compound, system, method, remark, energy of the heaped or upright form less the flat-lying form [eV]
cluster of 4 Mg atoms on the clean Ti termination of TiN(111), adsorbed without reacting with the surface, RPBE, the same calculation in r2SCAN+rVV10 missed its lab check; the slab's magnetism may be an artefact, 1.19